First-principles data

[r²SCAN] Zr2Fe15Al2 (space group R-3m): ΔEf = -0.06 eV atom⁻¹
[r2SCAN+rVV10] CuAuSe2 (space group C2/m): real part of the dielectric function at 633 nm = 1.5, imaginary part of the dielectric function at 633 nm = 17
[r²SCAN] YMg4Cu (space group Cmmm): ΔEf = -0.13 eV atom⁻¹
[r2SCAN+rVV10] C15H14N4O (space group P-1): avg. Bader vol. (C) = 9.5 Å^3, avg. Bader vol. (H) = 5.7 Å^3, avg. Bader vol. (O) = 13.4 Å^3, avg. Bader vol. (N) = 16.8 Å^3